DFT results

LaBiAl2O6 (P4/mmm) was studied in SevenNet-0 (machine-learned potential), where its c44 equals 121.5 GPa, its isotropic Poisson ratio (VRH) equals 0.269, its v_L (polycrystal) equals 6.725 km s⁻¹, its polycrystalline transverse sound velocity equals 3.783 km s⁻¹ and its Debye temperature (elastic) equals 564.4 K.
Within HSE06, InGa2BSb4 (R3m) (P = 4 GPa) is found to have an atomic volume of 25.9 A^3/atom.
Within vdW-DF3-opt1, Hf2TiSSe5 (P3m1) ((0001) biaxial strain, ε = +0.5%) is found to have a calculated band gap E_g of 0.00 eV.
wurtz-kesterite Li2ZnSnS4 was studied in r2SCAN, where its directionally averaged hole effective mass (harmonic mean) equals 0.799 m₀.